First-principles data

BaNiRh3O8 (R-3m); r²SCAN+U (remark: the magnetic order is undecided); net spin moment: 0.00 μB/atom
TlCaHfF7 (#63); HSE06 hybrid DFT; theoretical electronic band gap: 6.70 eV